DFT results

With RPBE//rev-vdW-DF2, we obtain for the dissociation of adsorbed CH₂CHCCH into adsorbed CH₂CHCC and H on Mo(110) (remark: not checked against measurements) a ΔE_rxn (species adsorbed separately) of 0.04 eV.
With HSE06-D3//r2SCAN+rVV10, we obtain for MgCp2 adsorbed on Ge(100)-(2×1), with one H on each dimer atom (not dissociated, surface concentration 0.78E14 cm-2) (remark: not checked against measurements) a binding energy to the surface (negative if bound) of -0.66 eV.
With r2SCAN+rVV10, we obtain for the reaction Si-O + H2O → Si-OH + H-O of one molecule with one Si-O bond in a-HfSiO₄ (prior to gas exposure, at one typical 1.62 Å bond between the Si to be attacked (bound to 4 O) and the leaving O (bound to 2 Si, bond angle 140°)) (remark: a learned potential made the glass) an attacked-Si Bader charge of 3.26 e and a Bader charge of the leaving oxygen of -1.64 e.
Calculations on the etch reaction LaF3(s) + 2 THF(g) → LaF3(THF)2(g) of LaF₃(s) (P-3c1) with rev-vdW-DF2//r2SCAN+rVV10 (remark: only r2SCAN+rVV10 has a lab check's verdict) yield an overall reaction energy per atom removed of 2.17 eV.
Calculations on the gas-phase reaction Hf(NHiPr)(NMe2)3 → Hf(NMe2)3 + NHiPr with a collision-limit estimate on ωB97M(2)//PBE0-D3(BJ) (remark: not checked against measurements) yield a log10 of the upper limit to the high-pressure-limit rate constant (s⁻¹) at 200 °C of -27.1, a log10 of the upper limit to the high-pressure-limit rate constant (s⁻¹) at 300 °C of -18.8 and a log10 of the upper limit to the high-pressure-limit rate constant (s⁻¹) at 400 °C of -13.0.
Calculations on H in place of O at the 180° domain wall on (100) in polar orthorhombic (Pca21) Hf0.5Zr0.5O2 (with the tetragonal pattern reversed and the polar layers in register, cations ordered in planes that alternate along c, charge +1, defect at (0.25, 0.75, 0.25) of the non-polar parent's cell, 3-fold O site, one defect per 51 Å² of wall) with PBEsol on r2SCAN+rVV10 geometries (remark: not checked against measurements; the two domains differ here, though by symmetry they shouldn't; the wall doesn't stay at some places; the wall slides freely from some places; uncorrected for its images' field, which can attract the wall) yield a binding energy between defect and domain wall, E_b > 0 for attraction of 0.331 eV.
With r²SCAN, we obtain for an H atom (neighbours In at 2.02 Å (which has 5 O), Ga at 2.13 Å (5 O); nearest O at 2.24 and 2.34 Å) with the most spin in its sphere at interstitial H (charge 0; as H on metal; nearest metals In at 2.0 Å, Ga at 2.1 Å, Ga at 2.7 Å, Ga at 2.7 Å and In at 2.8 Å) in amorphous InGaZnO4 (cooled at 3 K/ps) (remark: a learned potential made the glass; the structure isn't a minimum in HSE06; this form is never the stable one in HSE06) a N_s↑ − N_s↓ in the atom's PAW sphere of 0.280 electrons.
With optB88-vdW//rev-vdW-DF2, we obtain for cyclo[C(CH₃)CH₂CH₂CH₂CH₂]* → cyclo[C(CH₃)CH₂CH₂CH₂CH]* + H* on Ir(211) (remark: not checked against measurements) a ΔE_rxn (species adsorbed separately) of -0.90 eV.
Calculations on B replacing Ga at the I_2 fault, (0001) plane, in gallium(III) nitride (GaN) (P6₃mc) (defect charge of 0) with r²SCAN yield a QTAIM charge of B in the site adjacent to the fault plane of 2.19 e, a nearest-neighbour distance of B at the site closest to the fault plane of 1.668 Å, a Q_Bader(B), far from the fault of 2.19 e, a shortest interatomic distance to B at a site far from the fault of 1.668 Å and a defect relaxation volume away from the fault, in the bulk-like region of -13.1 Å^3.
With ωB97M-V//r2SCAN+rVV10, we obtain for the etch step (*Si)SiH2(OH) → *Si(OH) + SiH2(g) (SiH2 leaving) on Si(111) capped by a monolayer of H, one on each topmost Si (cell area 1.15 nm²) (remark: r2SCAN+rVV10 missed its lab check on barriers; the products lie above the transition state; the saddle covers only part of the step) an activation barrier of 1.90 eV.
Calculations on O vacancy with added N near the amorphous HfO₂/amorphous In₃GaZn₂O₈ interface (in the amorphous HfO₂, 0.1 Å away from interface 1) with HISS (remark: one site in one model; a lower structure may be missing; not checked against measurements) yield a binding energy E_b referenced to an isolated N atom, positive for a bound state, with the defect charge unchanged at +2 of 1.03 eV and a binding energy with respect to atomic N (positive = exothermic binding) at E_F = E_C of amorphous In₃GaZn₂O₈ of 4.33 eV.
With RPBE-D3//r2SCAN+rVV10, we obtain for adsorbed W(CO)₆ on alpha-cristobalite SiO₂(101), 4.9 single SiOH/nm² (not dissociated, surface concentration 0.61E14 cm-2) (remark: the same calculation in r2SCAN+rVV10 missed its lab check) a binding energy to the surface (negative if bound) of -0.48 eV.